First-principles data

Calculations on F6 Mo1 Sb1 [R-3] with r2SCAN yield a formation energy of -2.5 eV atom⁻¹.